Simulation summary

| crystal | space group | theory | volume [Å^3/atom] |
|---|---|---|---|
| HfSiC2 | P3m1 | PBEsol | 13.0 |
| BNb2 | No. 164 | BLYP | 15.3 |